Calculated properties

At the transition-state theory on r2SCAN+rVV10 level, the reaction O-H* + MoF6 → O-MoF5* + HF at a full inhibitor layer of acetylacetone (enol) (bound by Hacac → C5H7O2* + H*; 0.7 per nm²) on a-SiO₂ (4.1 OH/nm²) (1.45 nm² supercell, gas pressure 10 Pa) (remark: not checked against measurements; one patch of a glass that a learned potential made; the slab has a lower form; with estimated vibrations) shows a log10 of the net rate per site in s⁻¹, ignoring competing reactions (250 °C) of 0.7, a log10 of the net rate per site in s⁻¹, ignoring competing reactions (400 °C) of 0.7 and a log10 of the net rate per site in s⁻¹, ignoring competing reactions (550 °C) of 0.8. According to transition-state theory on optB88-vdW//r2SCAN+rVV10, the reaction N-H* + HfCl4 → N-HfCl3* + HCl at a full inhibitor layer of trichloro(propyl)silane (bound by Si(nPr)Cl3 + H* → SiC3H7Cl2* + HCl; 2.6 per nm²) on amorphous Si₃N₄ with surface densities of 4.3 NH₂ and 4.3 NH per nm² (1.16 nm² supercell, gas pressure 10 Pa) (remark: not checked against measurements; an unconfirmed saddle; its edge-sharing tetrahedra may be unusually reactive; one patch of a glass that a learned potential made; the slab has a lower form; with estimated vibrations) has a log10 of the net rate per site in s⁻¹, ignoring competing reactions (150 °C) of -17.6, a log10 of the net rate per site in s⁻¹, ignoring competing reactions (250 °C) of -14.6 and a log10 of the net rate per site in s⁻¹, ignoring competing reactions (350 °C) of -12.5. At the transition-state theory on r2SCAN+rVV10 level, the reaction Hf(NMe2)4 → Hf(NMe2)3* + NMe2* (Hf(NMe2)4 = tetrakis(dimethylamido)hafnium) at a full inhibitor layer of butanethiol (bound by BuSH → C4H9S* + ½ H2; 5.7 per nm²), less one molecule per cell, on bare Ru(0001) (1.57 nm² cell, gas at 10 Pa) (remark: not checked against measurements; from a constrained structure, not a true saddle; the final products' energy is unknown; with estimated vibrations) shows a log10 of the net rate per site in s⁻¹, ignoring competing reactions (150 °C) of -59.3, a log10 of the net rate per site in s⁻¹, ignoring competing reactions (250 °C) of -49.3 and a log10 of the net rate per site in s⁻¹, ignoring competing reactions (350 °C) of -42.4. According to transition-state theory on r2SCAN+rVV10, the reaction O-[C10H23Si]* + MoCl5 → O-MoCl4* + [C10H23Si]Cl at a full inhibitor layer of (dimethylamino)dimethyl(octyl)silane (bound by SiMe2(nOct)(NMe2) + H* → SiC10H23* + C2H7N; 2.7 per nm²), less one molecule per cell, on a-Al₂O₃ (7.2 OH/nm²) (1.11 nm² supercell, gas pressure 10 Pa) (remark: not checked against measurements; an unconfirmed saddle; energies may be too low, as the slab itself rearranged; one patch of a glass that a learned potential made; the separated products may be too high; the slab has a lower form; with estimated vibrations) has a log10 of the net rate per site in s⁻¹, ignoring competing reactions (250 °C) of -3.9, a log10 of the net rate per site in s⁻¹, ignoring competing reactions (400 °C) of -3.3 and a log10 of the net rate per site in s⁻¹, ignoring competing reactions (550 °C) of -3.0. According to transition-state theory on optB88-vdW//r2SCAN+rVV10, the reaction Si(nBu)(OH)3 → C4H11O3Si* + H* (by O-H scission; Si(nBu)(OH)3 = butyltrihydroxysilane) on a-HfO₂ (6.7 OH/nm²) (1.19 nm² supercell, gas pressure 10 Pa) (remark: r2SCAN+rVV10 missed its lab check on sticking probabilities; one patch of a glass that a learned potential made; other bonds change too; the product can fall back, so it assumes a further step that takes 1 s; the product is barely a minimum) has a log10 of the net rate per site in s⁻¹, ignoring competing reactions (150 °C) of -3.1, a log10 of the net rate per site in s⁻¹, ignoring competing reactions (250 °C) of -2.5, a log10 of the net rate per site in s⁻¹, ignoring competing reactions (350 °C) of -3.5 and a log10 of the net rate per site in s⁻¹, ignoring competing reactions (450 °C) of -5.3. According to transition-state theory on rev-vdW-DF2//r2SCAN+rVV10, the reaction HfCp2Cl2 → Hf(C5H5)2Cl* + Cl* (HfCp2Cl2 = dichlorobis(cyclopentadienyl)hafnium) at a full inhibitor layer of acetic acid (bound by AcOH → C2H3O2* + ½ H2; 7.4 per nm²), less one molecule per cell, on bare tungsten(110) (1.48 nm² supercell, gas pressure 10 Pa) (remark: not checked against measurements; a product has no bond to the surface, and might desorb; from a constrained structure, not a true saddle; its electronic state is in doubt; the inhibitors move aside, over an unknown barrier; the product can fall back, so it assumes a further step that takes 1 s; with estimated vibrations) has a log10 of the net rate per site in s⁻¹, ignoring competing reactions (150 °C) of -21.7, a log10 of the net rate per site in s⁻¹, ignoring competing reactions (250 °C) of -20.3 and a log10 of the net rate per site in s⁻¹, ignoring competing reactions (350 °C) of -19.4.